Simulation summary

We ran mTASK on copper trifluoride (space group C2/m) and found that its largest spin moment on one atom is 1.115 μB. When CoTaO3 (space group R-3) is calculated with r2SCAN meta-GGA, the largest spin moment on one atom is 2.027 μB. We ran r2SCAN meta-GGA on NiPSe3 (space group C2/m) (+3.6% biaxial strain in the (001) plane, other dimensions held) (remark: not the ground state) and found that its largest spin moment on one atom is 1.395 μB. When Tl$_2$VF$_6$ (space group Fm$\bar{3}$m) (under uniaxial strain of +0.8% in the [111] direction) is calculated with PBEsol+SOC, the largest spin moment on one atom is 0.962 μB and the largest orbital moment on one atom, in size is 0.068 μB. We ran PBEsol+SOC on barium gadolinium tantalum oxide (space group Fm$\bar{3}$m) and found that its largest spin moment on one atom is 6.716 μB and its largest orbital moment on one atom, in size is 0.015 μB. When Eu2FeH6 (space group Fm-3m) is calculated with PBEsol+SOC, the largest spin moment on one atom is 6.508 μB and the largest orbital moment on one atom, in size is 0.391 μB. We ran HSE06 hybrid DFT on Ni4SnSiO8 (space group F-43m) (at 4 GPa) and found that its largest spin moment on one atom is 1.728 μB. When MgV$_2$Te$_4$ (space group C2/m) is calculated with r2SCAN meta-GGA, the largest spin moment on one atom is 2.192 μB. We ran r2SCAN meta-GGA on Ba$_2$RuAlO$_6$ (space group Fm$\bar{3}$m) (remark: not the ground state) and found that its largest spin moment on one atom is 1.689 μB. When AcCuTeO$_6$ (space group P312) (+1.2% [11$\bar{2}$0]/[0001] shear strain) is calculated with PBEsol+SOC, the largest spin moment on one atom is 0.887 μB and the largest orbital moment on one atom, in size is 0.080 μB. We ran HSE06 hybrid DFT on AgMnO$_2$ (space group C2/m) (+1% (100) biaxial strain) (remark: not the ground state) and found that its largest spin moment on one atom is 3.534 μB, its energy relative to the unstrained cell is 1.793 meV/atom and its mean in-plane stress, positive in tension is 2.276 GPa. When CsOsF6 (space group R-3) (-1.5% uniaxial strain along [1-100]) is calculated with HSE06 hybrid DFT, the largest spin moment on one atom is 1.728 μB, the energy relative to the unstrained cell is 0.241 meV/atom and the uniaxial stress, positive in tension is -0.244 GPa. When Fr$_2$Mn$_2$BrCl$_5$ (space group Amm2) (under uniaxial strain of +2.4% in the [100] direction, other dimensions fixed) is calculated with r2SCAN meta-GGA (remark: not the ground state), the largest spin moment on one atom is 4.569 μB, the energy relative to the unstrained cell is 2.582 meV/atom and the uniaxial stress, positive in tension is 1.100 GPa. When LaFeF6 (space group Fm-3m) is calculated with PBEsol+U, the largest spin moment on one atom is 4.522 μB. We ran r²SCAN+D3(BJ) on barium cuprate (space group Cmcm) and found that its largest spin moment on one atom is 0.567 μB. We ran GGA-PBEsol on YCrF6 (space group R-3) (on the lattice of BiCrF6) and found that its largest spin moment on one atom is 2.495 μB. When Ruddlesden-Popper Sr$_3$Fe$_2$O$_6$ (+1.5% [001]/[110] shear strain) is calculated with HSE06 hybrid DFT (remark: not the ground state), the largest spin moment on one atom is 3.984 μB, the energy relative to the unstrained cell is 0.542 meV/atom and the shear stress is 0.833 GPa. We ran PBEsol+SOC on Fe2ErSi2 (space group I4/mmm) (ε_biax = +1% in the (001) plane) and found that its largest spin moment on one atom is 2.451 μB and its largest orbital moment on one atom, in size is 3.287 μB. We ran DD-r²SCANH on CaMnBr$_4$Cl$_2$ (space group C2) and found that its largest spin moment on one atom is 3.530 μB. When Fr$_2$MoCuI$_6$ (space group Fm$\bar{3}$m) is calculated with r2SCAN meta-GGA (remark: not the ground state), the largest spin moment on one atom is 2.605 μB. When MnInGaTe$_4$ (space group I$\bar{4}$) (with the lattice vectors of MgInGaTe$_4$) is calculated with DFT-LDA, the largest spin moment on one atom is 3.992 μB. We ran PBEsol+SOC on RbCeS$_2$ (space group R$\bar{3}$m) (under uniaxial strain of +1.2% in the [1$\bar{1}$00] direction) and found that its largest spin moment on one atom is 0.871 μB and its largest orbital moment on one atom, in size is 0.701 μB. When paramontroseite vanadium(IV) oxide (space group Pnma) (+2.4% (010) biaxial strain, out-of-plane dimension fixed) is calculated with HSE12s, the largest spin moment on one atom is 0.892 μB, the energy relative to the unstrained cell is 13.10 meV/atom and the mean in-plane stress, positive in tension is 7.971 GPa. When MnAlF$_5$ (space group Immm) (+1.6% (100) biaxial strain) is calculated with r2SCAN meta-GGA, the largest spin moment on one atom is 4.406 μB, the energy relative to the unstrained cell is 4.468 meV/atom and the mean in-plane stress, positive in tension is 3.574 GPa. Experimentally, unstrained MnAlF5 (phase not stated) has an ordered moment of 4.05 μB (for Mn, 1.2 K).